First-principles data

GW (G₀W₀@PBE) predicts that Ga₂AlAs₃ in I4̄m2, #119 (biaxially strained by +1% in the (001) plane) has a calculated lowest direct band-gap energy E_dir of 1.237 eV.